First-principles data

ZnCd2S2Se in Imm2 was studied in LDA, where its CBM effective mass equals 0.09 m_e.